DFT results

Formula  Case  Method  Remark  Spin-up resistance-area product [fΩ m²]  Specific resistance, ↓ spin channel only [fΩ m²]
Co at the Σ3(111)[1-10] coherent twin boundary in fcc Ir  substitutional solute on the Ir site, 3.12 atoms nm⁻²  r2SCAN + Landauer transport  this method missed its lab check on pure metals' clean boundaries; what a magnetic solute adds depends strongly on the functional; may not be converged  0.601  0.398